LaTiBiO6 (space group P312), on the lattice of LaZrBiO6 by HSE06 → theoretical energy gap 2.99 eV